Calculated properties

compound; symmetry; method; occupation n_2p per F atom; band center ε_2p − E_VBM of occupied F states [eV]
Sb6O5F8; P1; r2SCAN+rVV10; 5.6; -4.02